First-principles data

an isolated pair of neutral He and Te atoms, lowest electronic state found, relative to the separate atoms / scalar-relativistic ωB97M-V (remark: not checked against measurements) / interaction energy (0.8 Å apart) 57.84 eV / interaction energy (0.9 Å apart) 35.95 eV / interaction energy (1 Å apart) 22.45 eV / interaction energy (1.1 Å apart) 14.16 eV / interaction energy (1.2 Å apart) 9.077 eV / interaction energy (1.3 Å apart) 5.965 eV
isolated system of one neutral sulfur atom and one neutral zinc atom, zero of energy at infinitely separated atoms, lowest electronic state obtained / scalar-relativistic ωB97M-V (remark: not checked against measurements) / interaction energy (0.2 Å apart) 9092.2 eV / interaction energy (0.25 Å apart) 5678.0 eV / interaction energy (0.3 Å apart) 3682.4 eV / interaction energy (0.35 Å apart) 2470.7 eV / interaction energy (0.4 Å apart) 1724.8 eV / interaction energy (0.45 Å apart) 1250.8 eV